Simulation summary

Q: What does optB88-vdW//rev-vdW-DF2 give for the reaction CCO* → CO* + C* on Ir(111) precovered with 3.9 CO per nm² (1.03 nm² cell) (remark: not checked against measurements)?
A: The ΔrE for separately adsorbed species is -0.48 eV.

Q: What does r2SCAN on HSE06 geometries give for B at the Si position neighboring a H interstitial defect in 4H-silicon carbide in P63mc, hexagonal (4H polytype, charge -1, spin 1/2, on the hexagonal site of Si, about C3v symmetry, nucleus: Si with 4 C at 1.88 to 1.89 Å, 4.77 Å from the atom with the most spin, mean of 3 alike)?
A: The atomic spin population (Voronoi partitioning) is 0.002 electrons.

Task: estimate the RPBE result for V_CaV_Si in calcium disilicide in R-3m, rhombohedral (remark: the same calculation in r2SCAN missed its lab check on diffusion in compounds).
Answer: migration barrier in the basal plane 0.47 eV and activation enthalpy of diffusion perpendicular to c, ΔHf + ΔHm, at stoichiometry and 300 °C 2.27 eV

Task: estimate the DFT (r2SCAN) result for a free-standing 2.9 nm thick (110) film of Mo in Im-3m (13 atomic layers, with 7.1 H atoms/nm² adsorbed in an ordered layer on the top face, 300 K, current along [001]) (remark: not checked against measurements).
Answer: ballistic-limit G/W (chemical potential shift Δμ = -0.2 eV) 39.7 G₀/nm, ballistic-limit G/W (chemical potential shift Δμ = -0.1 eV) 40.8 G₀/nm, ballistic-limit G/W (chemical potential shift Δμ = +0.1 eV) 42.2 G₀/nm and ballistic-limit G/W (chemical potential shift Δμ = +0.2 eV) 44.3 G₀/nm

Q: What does ωB97M-V//r2SCAN+rVV10 give for the reaction Hf* + 4 F* + 2 PMe3(g) → HfF4(PMe3)2(g) at the added Hf atom (originally bonded to 6 F) on HfF4(100) with one added HfF4 unit (1.52 nm² cell) (remark: not checked against measurements)?
A: The ΔE_rxn per atom removed (overall reaction) is 0.47 eV.

Q: What does harmonic transition-state theory on optB88-vdW//rev-vdW-DF2 give for the decomposition of surface-bound CH3C(CH2)(CH3)N to surface-bound CH3C(CH3)N and CH2 on silicon-terminated Mo3Si(110) (remark: the same calculation in rev-vdW-DF2 missed its lab check on barriers)?
A: The log10(k1/s⁻¹), forward step, T = 200 °C is -0.8, the log10(k1/s⁻¹), forward step, T = 300 °C is 1.6, the log10(k1/s⁻¹), forward step, T = 400 °C is 3.3 and the lg(k_rev/s⁻¹) at 300 °C, site-normalised, unit coverages is 3.6.

Task: estimate the r2SCAN+rVV10 result for manganese-doped HfO2, antipolar orthorhombic phase (Pbca), 6.25% of cation sites doped, 3.12% of oxygen sites vacant as compensation (zero stress, one Hf30Mn2O62 special quasirandom structure (SQS)) (remark: not checked against measurements).
Answer: ΔE relative to the polar Pca2_1 phase -18.0 meV per formula unit

Q: What does PBEsol on HSE06 geometries give for the model's 4 O atoms bonded to two Al in the amorphous Al2O3 in a stack of Al2O3 layer on the (001) surface of silicon (remark: atoms' shifts narrowly missed their lab check; one small model of the interface)?
A: The average O 1s binding-energy shift in the initial-state approximation, referenced to the mean of the oxygen atoms inside the amorphous Al2O3 is -1.28 eV, the minimum initial-state ΔBE(O 1s) vs. mean line in the a-Al2O3 interior is -1.51 eV and the O 1s ΔBE_max (initial state, vs. a-Al2O3 interior mean) is -0.90 eV.

Task: estimate the harmonic transition-state theory on optB88-vdW//rev-vdW-DF2 result for CCHCHCC* → CHCHC* + C2* on Al/Sc-terminated Al3Sc(111) (remark: the same calculation in rev-vdW-DF2 missed its lab check on barriers; the surface itself rearranges).
Answer: log10(k1/s⁻¹), forward step, T = 200 °C 3.6, log10(k1/s⁻¹), forward step, T = 300 °C 5.1, log10(k1/s⁻¹), forward step, T = 400 °C 6.1 and lg(k_rev/s⁻¹) at 300 °C, site-normalised, unit coverages 3.6

Task: estimate the r2SCAN + T-matrix and Boltzmann transport result for Mg at the B position in c-boron nitride (net charge -1 per defect, number density 1 x 10^20/cm^3, scattering by free charge carriers excluded) (remark: this method missed its lab check on dopants that give free carriers; the defect's scattering is probably a little low).
Answer: mean defect-induced phonon scattering rate at 3 THz 0.21 ns⁻¹, mean defect-induced phonon scattering rate at 4 THz 0.79 ns⁻¹, mean defect-induced phonon scattering rate at 6 THz 7.3 ns⁻¹, mean defect-induced phonon scattering rate at 8 THz 96 ns⁻¹, mean defect-induced phonon scattering rate at 12 THz 150 ns⁻¹ and mean defect-induced phonon scattering rate at 16 THz 110 ns⁻¹

Q: What does ωB97X-D3(BJ) give for gaseous SeOCl2⁺ (doublet, cation of: dichlorooxoselenium)?
A: The vibrational wavenumber in the harmonic approximation (mode 1 out of 6, lowest first) is 178 cm^-1, the vibrational wavenumber in the harmonic approximation (mode 2 out of 6, lowest first) is 180 cm^-1, the vibrational wavenumber in the harmonic approximation (mode 3 out of 6, lowest first) is 215 cm^-1, the vibrational wavenumber in the harmonic approximation (mode 4 out of 6, lowest first) is 467 cm^-1, the vibrational wavenumber in the harmonic approximation (mode 5 out of 6, lowest first) is 468 cm^-1 and the vibrational wavenumber in the harmonic approximation (mode 6 out of 6, lowest first) is 676 cm^-1.

Task: estimate the B3LYP-D4/C-PCM result for the second transition state in the aqueous cleavage of the Si-Si bond of Si(SiH3)F2-SiH3 (a cluster model of silicon) by HF2⁻ (3 further explicit waters, etchant at 1 mol/L, associative path; at this point: Si-F forms and H transfer).
Answer: Si–Si distance to the leaving group 2.379 Å, imag. freq. (abs. value) 210 cm^-1, forming Si–F bond distance 2.255 Å and entering group–reaction centre–leaving group angle 179 deg

Q: What does r2SCAN+rVV10 give for polar orthorhombic (Pca21) HfO2 with Y on 6.25% of the cation sites and Nb on 6.25% of the cation sites ((001) film at 0% biaxial strain, one quasi-random Hf28Y2Nb2O64 cell)?
A: The effective coordination number of oxygen is 3.4 and the average length of bonds to O is 2.128 Å.

Task: estimate the transition-state theory on r2SCAN+rVV10 result for a single Cu adatom on diamond(111), with one H on each top C atom (remark: this method missed its lab check on barriers; a lower site between the capping atoms may have been missed; the search for paths was incomplete; only a scale, as the barrier is under 3 kT).
Answer: hopping rate per path in the easiest direction at 25 °C 6e+11 s⁻¹, hopping rate per path in the easiest direction at 100 °C 6.5e+11 s⁻¹, hopping rate per path in the easiest direction at 250 °C 7.2e+11 s⁻¹ and hopping rate per path in the easiest direction at 400 °C 7.6e+11 s⁻¹

Task: estimate the DD-PBE0 on HSE06 geometries result for a H interstitial defect in rutile titania in P42/mnm, tetragonal (charge 0, spin 1/2, about C1 symmetry, nucleus: Ti with 6 O at 1.90 to 2.01 Å, 3.56 Å from the atom with the most spin) (remark: hardly checked against measurements for such a metal; much of the isotropic part may be the PAW potential's error; the orbital term is left out, and may be large).
Answer: isotropic HFCC of titanium-47 -3.21 MHz

Q: What does RPBE//rev-vdW-DF2 give for the reaction SiIOC(CH3)(CHC(CH3)(O))* → acac* + SiI* on Si-terminated CoSi2(111) (acac: acetylacetonate)?
A: The activation barrier relative to the adsorbed reactant is 1.12 eV.

Q: What does r2SCAN-D4/SMD//B3LYP-D4 with no outer waters give for the aqueous conversion of [Bi(C2H5O7P2)(OH)(H2O)4]⁻ (distorted pentagonal bipyramidal, singlet, ligand bound by 2 phosphoryl O, protonated at alcohol O and phosphoryl O) to [Bi(C2H4O7P2)(H2O)2]⁻ (square pyramidal, singlet, ligand bound by 1 alcohol O and 2 phosphoryl O, protonated at phosphoryl O) (balanced by liquid water; ligand, in any protonation state: 1-hydroxyethane-1,1-diphosphonate) (remark: not checked against measurements)?
A: The ΔG° at 25 °C is -13.8 kJ mol⁻¹.

Q: What does scalar-relativistic ωB97M-V give for an isolated Mg⁰–Mo⁰ atom pair (zero of energy at infinitely separated atoms, lowest electronic state obtained) (remark: not checked against measurements)?
A: The E_int at R = 1.8 Å is 5.189 eV, the E_int at R = 2 Å is 2.758 eV, the E_int at R = 2.2 Å is 1.153 eV, the E_int at R = 2.4 Å is 0.313 eV, the E_int at R = 2.6 Å is -0.088 eV and the E_int at R = 2.8 Å is -0.247 eV.

Task: estimate the optB88-vdW//rev-vdW-DF2 result for the decomposition CH3CH2C* → CH3CHC* + H* over Ni-terminated δ-Ni2Si(100), indexed with b < a < c (remark: not checked against measurements).
Answer: ΔrE for separately adsorbed species 0.00 eV

Task: estimate the r2SCAN+rVV10 result for the etch step (*N)SiF3 + H2O(g) → *NH + SiF3(OH)(g) (H2O breaking the last Si-N back bond; once the site has reacted with 2 HF; the site also has a dative bond to *NH2) on amorphous Si3N4 with 4.3 NH2 and 4.3 NH per nm² (at the Si that starts bonded to F at 1.61, F at 1.61, F at 1.63, N at 1.73 and N at 2.15 Å, whose 1.73 Å bond breaks, 1.16 nm² cell) (remark: not checked against measurements; one patch of a glass that a learned potential made; one site of one small amorphous model; the surface is metastable, as it has a lower form).
Answer: E_ads of the reactant (negative if bound) -0.46 eV

Task: estimate the PBEsol on r2SCAN geometries result for slip by 1/3[-12-10] on (10-10) in Ti in P63/mmc (under 3% tensile strain along the plane's normal, counting the work against that constant stress) (remark: not checked against measurements; the true top may lie between two points).
Answer: γus (normal relaxation only) 189 mJ/m²

Task: estimate the DFT (r2SCAN) result for an O atom (neighbours Zn at 1.93 Å (which has 3 O), Zn at 2.00 Å (4 O), In at 2.09 Å (5 O), In at 2.13 Å (6 O); 2.77 Å from the defect) at an O vacancy holding one H (charge +1; as H on metal; the missing O was bonded to 2 In and 2 Zn; nearest metals Zn at 1.8 Å, Zn at 2.3 Å, In at 2.5 Å, In at 2.6 Å and Zn at 2.8 Å) in indium zinc oxide (amorphous, 1 In per 3 Zn) (remark: such values missed their lab check; a learned potential made the glass).
Answer: C_Q(¹⁷O) 4.02 MHz and η (EFG) 0.34

Task: estimate the HISS result for interstitial H in amorphous In-Ga oxide (In:Ga = 1:5) (180-atom sample no. 6, Fermi level at the conduction band minimum, against ½H2) (remark: a learned potential made the glass; not checked against measurements; includes a lasting rearrangement of the glass).
Answer: defect formation energy at the lowest-energy site (q = -1, OH beside two trapped electrons) -0.07 eV

Q: What does r2SCAN+rVV10 give for atomic H adsorbed on α-cristobalite SiO2(101) with 4.9 Si-H per nm² (adsorbate density 0.61 nm^-2) (remark: not checked against measurements; at best metastable, as a reacted form is lower in r2SCAN+rVV10)?
A: The adsorption energy, negative when adsorption is favourable is -0.08 eV and the adsorption energy referenced to half a gas-phase H2 molecule is 2.26 eV.